Calculations on a neutral Zr vacancy defect (Vac_Zr) in Al2InZr in No. 119 (36-atom supercell, elemental reference states) with DFT-r2SCAN yield a formation energy of 2.94 eV.

Calculations on a Cd-for-In substitution (Cd_In) (site 2 of 6) in In6Se5S in No. 156 (site fraction 1/18) with rVV10 yield a substitution energy of 0.70 eV.

Calculations on Ba2ZnO3 in C2/c with MACE-MPA-0 (machine-learned potential) yield a formation energy of -2.31 eV/atom.

With HISS, we obtain for Pb3STeSe in No. 12 (remark: doubtful) a mean electron effective mass of 0.16 m_e.

With WC, we obtain for Au4PtPdCa in No. 119 a density of states within about 0.4 eV of the Fermi level of 0.426 states/eV per atom.

Calculations on Bi substituting for Sn in Sn6SiO8 in I-4m2 (1 in 12) with mBJ yield a net spin moment of the cell of 1 μB and a largest spin moment on one atom of 0.478 μB.

Calculations on Nb3S4 in No. 176 with vdW-DF2 yield a density of states within about 0.4 eV of the Fermi level of 0.455 states/eV per atom.

Calculations on an atomically thin sheet of Mo3W2S6Se4 in No. 8 (2-layer-thick film) with HISS+SOC yield an electron affinity of 4.09 eV.